DFT results

aminated monoclinic HfO2(001), with 3.8 bridging NH2 and 3.8 bridging OH per nm², band of the O-H stretch of hydrogen-bonded OH bonded to two Hf (4 modes per cell), A_cell = 1.1 nm²; r2SCAN+rVV10 (remark: not checked against measurements); out-of-plane IR intensity per cell: 6.1 km/mol
clean W(110) surface, reaction MoO2Cl2 → MoO2Cl* + Cl* at a full inhibitor layer of acetylacetone (enol) (bound by Hacac → C5H7O2* + ½ H2; 2.7 per nm²), in-plane cell area 1.48 nm², pressure of the gas 10 Pa; transition-state theory on rev-vdW-DF2//r2SCAN+rVV10 (remark: not checked against measurements; from a constrained structure, not a true saddle; the top may be a constrained point on the way into the layer; with estimated vibrations); log10 of the net rate per site in s⁻¹ at 250 °C, ignoring competing reactions: -5.4; log10 of the net rate per site in s⁻¹ at 400 °C, ignoring competing reactions: -4.3; log10 of the net rate per site in s⁻¹ at 550 °C, ignoring competing reactions: -3.6
HCOOH* + F* → HCOO* + HF* on Mo(111); harmonic transition-state theory on optB88-vdW//rev-vdW-DF2 (remark: the same calculation in rev-vdW-DF2 missed its lab check on barriers); log10 of the forward rate constant in s⁻¹ at 200 °C, per site at unit coverages: 7.1; log10 of the forward rate constant in s⁻¹ at 300 °C, per site at unit coverages: 8.0; log10 of the forward rate constant in s⁻¹ at 400 °C, per site at unit coverages: 8.5; log₁₀(k_−1/s⁻¹), reverse step, per site with θ = 1 for each reacting adsorbate, T = 300 °C: 11.5
180° domain wall on (100) in ferroelectric orthorhombic Pca2_1 HfO₂ with La substituted for Hf at the wall, tetragonal mode in phase across the wall, in-register polar layers, -1 charge state, defect position (0, 0, 0) in nonpolar parent cell units, one defect every 51 Å² of wall; r2SCAN on r2SCAN+rVV10 geometries (remark: not checked against measurements; uncorrected for its images' field, which can attract the wall); absolute energy difference between the two domains: 0.008 eV
gaseous i-Si4H10⁺, doublet, cation of: isotetrasilane; ωB97X-D3(BJ); Hirshfeld partial charge on the central silicon atom: 0.22 e; Hirshfeld charge of the monatomic H ligand on the Si center: -0.02 e; least positive Hirshfeld charge on one silyl ligand: 0.20 e; most positive Hirshfeld charge on one silyl ligand: 0.30 e; Hirshfeld spin population on the central Si atom: 0.41; Hirshfeld ρ_s of the terminal H at the central Si: 0.01
AsIn, antimony atom occupying an arsenic lattice site, charge q = 0, n_def = 1×10²⁰ cm⁻³; r2SCAN + T-matrix and Boltzmann transport (remark: this method missed its lab check; the host's gap nearly or wholly closes in this functional); average defect scattering rate of 0.5 THz phonons from mass contrast alone: 0.011 ns⁻¹; average defect scattering rate of 1 THz phonons from mass contrast alone: 0.34 ns⁻¹; average defect scattering rate of 1.5 THz phonons from mass contrast alone: 4.9 ns⁻¹; average defect scattering rate of 2 THz phonons from mass contrast alone: 2.2 ns⁻¹
a-InGaZnO₄ cooled at a rate of 3 × 10¹² K/s, Zn atom (bonded to 5 O at 1.91 to 2.49 Å), quenched sample no. 5, free of defects; r2SCAN (remark: such values missed their lab check; a learned potential made the glass); ⁶⁷Zn NMR quadrupolar coupling parameter C_Q: 24.2 MHz; EFG asymmetry parameter η: 0.24
amorphous SiO₂ with 4.1 OH/nm², band of the rock of CH3 bonded to N (the 3rd highest in wavenumber of 4 such; one mode per cell) at the reacting site after the step O-H* + O-Hf(C5H5)(NMe2)2* → (O)2Hf(C5H5)(NMe2)* + HNMe2 (earlier: HfCp(NMe2)3 binds at O-H and loses NMe2 as HNMe2), A_cell = 1.5 nm²; rev-vdW-DF2 (remark: not checked against measurements; one small patch, and a learned potential made the glass; the product may have lower forms); out-of-plane IR intensity per cell: 0.1 km/mol
Hf-alloyed CaTiO₃ perovskite with 6 Hf on the Ti sublattice per 8 formula units, one special quasirandom structure, stress-free, space group P1; r2SCAN+rVV10 (remark: not checked against measurements); O weight at the valence band maximum (VBM): 0.94; Hf weight at the valence band maximum (VBM): 0.05; proportion of the conduction band edge derived from titanium states: 0.78; proportion of the conduction band edge derived from oxygen states: 0.11; proportion of the conduction band edge derived from hafnium states: 0.09
reaction Ru(CH2CHCH2)2(cod)* + O* → Ru(CH2CHCH2)(CH2CCH2)(cod)* + OH* on Ru(0001), cod: 1,5-cyclooctadiene; rev-vdW-DF2; C-H bond length in the transition state (breaking bond): 1.42 Å; r(H···O) of the newly forming bond in the transition structure: 1.24 Å; magnitude of the imaginary vibrational wavenumber at the saddle point, slab kept rigid: 1389 1/cm; net QTAIM charge on the adsorbate in the transition state: -0.94 e; zero-point energy correction to the forward activation energy: -0.20 eV
bare monoclinic ZrO2(-111), ligand transfer O* + SO2Cl2 → O-SO2Cl* + Cl*, which hands Cl to a top Zr atom (originally bonded to 6 O), 1.33 nm² cell; ωB97M-V//r2SCAN+rVV10 (remark: not checked against measurements); activation energy from the adsorbed state: 0.72 eV; TS energy relative to separated reactants: -0.34 eV; reverse reaction barrier: 3.36 eV; overall energy barrier (largest energy rise from any state to any later state): 0.72 eV
single tungsten atom on the (111) face of platinum; r2SCAN+rVV10 (remark: the program warned about an electronic state); distance to the closest Pt atom at the transition state for the easiest surface hop: 2.31 Å; vertical distance above the clean surface's outermost atom at the saddle of the minimum-barrier hop: 1.55 Å; Bader charge at the transition state of the lowest-barrier hop: 1.11 e; magnitude of the adatom's Hirshfeld magnetic moment (spin only) at the easiest hop's transition state: 0.56 μB
gas-phase reaction between TiI₄ and CH₃ yielding TiI₃ and CH₃I by abstraction; transition-state theory with Eckart tunneling on r2SCAN-D4//ωB97X-D3(BJ) (remark: not checked against measurements); log₁₀ of the rate coefficient in cm³ molecule⁻¹ s⁻¹ at 100 °C in the high-pressure limit: -18.6; log₁₀ of the rate coefficient in cm³ molecule⁻¹ s⁻¹ at 200 °C in the high-pressure limit: -17.3; log₁₀ of the rate coefficient in cm³ molecule⁻¹ s⁻¹ at 300 °C in the high-pressure limit: -16.5; log₁₀ of the rate coefficient in cm³ molecule⁻¹ s⁻¹ at 400 °C in the high-pressure limit: -15.9
the gas-phase reaction Cr(CO)4 → Cr(CO)3 + CO; PBE0-D3(BJ) (remark: this method missed its lab check; a ground state's spin is unsure); bond dissociation enthalpy (BDE) at 298 K: 150.7 kJ mol⁻¹; reaction entropy at 298 K and 1 bar: 193 J/(mol K)
the reaction SiH4* → SiH3* + H* on Ni/Si-terminated NiSi(111) precovered with 1.9 acac per nm², 1.54 nm² cell, acac: acetylacetonate; optB88-vdW//rev-vdW-DF2 (remark: the same calculation in rev-vdW-DF2 missed its lab check on clean surfaces' barriers; the clean surface's cell may differ in width; the clean surface's value is doubtful); E_TS(covered) − E_TS(clean), both relative to the gas phase: -0.03 eV
BPSG with an atomic ratio B:P:Si = 3:2:14 (modeled as Si₂₈B₆P₄O₇₅), one H2O molecule, most stable site in a single supercell, center 1.99 Å from the nearest unperturbed host atom, shortest guest–host distance d(H–O) = 1.54 Å; PBE0-D3(BJ) on r2SCAN+rVV10 geometries (remark: not checked against measurements; the glass is a bond-switching model); gas insertion energy E_ins (w.r.t. the free gas, negative for binding): -1.00 eV